DFT results

BeHgS2 (space group Cm, #8), biaxially strained by -0.75% in the (001) plane; PBEsol; energy relative to the unstrained cell 0.712 meV/atom; mean in-plane stress, positive in tension -0.812 GPa
MgZnSn2Se3Te (space group Cm, #8); AM05; hole mass (harmonic mean over directions) 0.227 m_e
Ta6NiPt (space group Pm-3, #200); HSE06; bulk modulus 230 GPa
Ni3Sn (space group P63/mmc), +2.4% uniaxial strain along [1-100]; PBEsol (remark: without LO-TO splitting); highest zone-center phonon frequency 275 cm⁻¹
NaCuS (space group P63/mmc, #194); PET-OMat-S (machine-learned potential) (remark: without LO-TO splitting); highest zone-center phonon frequency 258 cm⁻¹
Sc4Pd4AgAu3 (space group Imm2, #44); PET-MAD-S 1.6 (machine-learned potential); shear modulus (Hill average) 40.15 GPa; Young's modulus (Hill average) 107.4 GPa; highest zone-centre vibration of the computed cell 240.7 cm⁻¹; energy of mixing from ScPdAg and ScPdAu in the I4mm structure -4.504 meV/atom; Poisson's ratio (Hill average) 0.337; longitudinal speed of sound in a polycrystal 3.990 km/s
Ag2CdGeSeTe3 (space group Cm); PBEsol; bulk modulus 47 GPa
Ga4P2AsSb (space group P-42m, #111); M08-HX; theoretical smallest direct gap 2.998 eV
ScAgSe2 (space group P-3m1); LDA; theoretical band gap 0.25 eV
ordered W0.25Mo0.75 (space group Immm, #71), in the TiMo3 lattice; PBEsol; density of states within about 0.2 eV of the Fermi level 0.562 states/eV per atom; mean Fermi velocity 7.137 10⁵ m/s; Drude plasma energy (mean over directions) 8.293 eV; resistivity times mean free path, ρλ (mean over directions) 6.521 10⁻¹⁶ Ω m²
CuAlTe2 (space group Pm, #6), at a pressure of 0.5 GPa; HSE06+D3 (remark: doubtful; without LO-TO splitting); highest zone-center phonon frequency 358 cm⁻¹
Y2ZrZn (space group P4mm, #99); MACE-MPA-0 (machine-learned potential); volume 25.3 Å³ per atom
Sc2MoGa5 (space group I4mm, #107); PBEsol; lowest optical phonon at the zone centre (negative if imaginary) 68.08 cm⁻¹; resistivity from phonons at 300 K (in the basal plane) 65.81 μΩ cm; resistivity from phonons at 300 K (along c) 75.02 μΩ cm; electron-phonon coupling constant λ 0.714; electrons' mean free path at 300 K 4.358 nm
InAlS3 (space group C2/m, #12); rVV10; mean electron effective mass 0.22 electron masses
Ti4Al3 (space group P6/mmm, #191); rMS-RPBEl; density of states within about 0.2 eV of the Fermi level 0.550 states/eV per atom
CsZn2BO3Cl2 (space group R32, #155); PBEsol; elastic Debye temperature 244.5 K